Simulation summary

| Formula | Space group | Case | Method | Result | experimental value |
|---|---|---|---|---|---|
| K₃TlCe₂S₆ | C2/m, No. 12 | - | r2SCAN+rVV10 | energy above the ground-state hull 37 meV atom⁻¹; cohesive energy (E_coh) 4.36 eV/atom; calculated density 3.97 g/cm³; SOC-corrected formation energy -1.661 eV/atom | - |
| LaRhF₇ | P2₁/c, No. 14 | - | r2SCAN shifted to the HSE06 gap | computed blueshift of the absorption onset from the bandgap 0.00 eV; direct absorption edge (α = 10 μm⁻¹) 2.43 eV; 589 nm absorption coefficient due to k-conserving transitions 0.00 per μm; ideal solar cell efficiency for a 0.5 μm thick absorber with direct absorption only 7.6 % | - |
| trirutile MgSb₂O₆ | - | - | r2SCAN meta-GGA | shear modulus μ 107 GPa; elastic modulus (E) 270 GPa; Poisson's coefficient ν 0.26; calculated density 5.99 g/cm³; bulk modulus (K) 185 GPa; A_U 1.2 | density = 5.7 g/cm³ (bystromite, natural mineral) |
| ScMgIn | P6₃/mmc, No. 194 | - | r2SCAN meta-GGA | optical dielectric constant (real part, 633 nm) -1.6; dielectric loss factor ε″ at 633 nm wavelength 13 | - |
| Rb₂NpBr₄Cl₂ | C2/m, No. 12 | - | r2SCAN+rVV10 | m_e* 6.60 mₑ | - |
| SrZnOTe | P2₁2₁2₁, No. 19 | - | r2SCAN meta-GGA | energy above the ground-state hull 65 meV atom⁻¹; cohesive energy (E_coh) 3.87 eV/atom; calculated density 5.33 g/cm³; SOC-corrected formation energy -1.769 eV/atom | - |
| RaOs₂F₁₂ | P1̄, No. 2 | Os-189 Mossbauer data | r2SCAN+rVV10 | Os isomer shift relative to a ¹⁸⁹Ir source 0.22 mm/s | - |
| Se | Cc, No. 9 | - | r2SCAN+rVV10 | d_NN(Se–Se) 2.22 angstrom | - |